First-principles data

α-PbO2-type GeO2 (space group Pbcn), ε_biax = -3% in the (010) plane | r2SCAN | energy relative to the unstrained structure 27.21 meV per atom | mean in-plane stress (negative in compression) -15.72 GPa
Sc4FeAl3 (space group P4/mmm), +0.8% biaxial strain in the (001) plane | PET-OMat-S (machine-learned potential) | energy relative to the unstrained structure 0.696 meV per atom | mean in-plane stress (negative in compression) 0.730 GPa